{"formula": "3C-SiC", "sg": "F-43m", "case": "Br on C's site", "xc": "HSE06 hybrid DFT", "remark": "a further charge may be stable", "upper limit of the stable charge-state range [e]": 3, "lowest stable charge state [e]": 0.00}